First-principles data

r²SCAN predicts that CsO6VW in Cc has an ε_elec from r2SCAN of 4.99.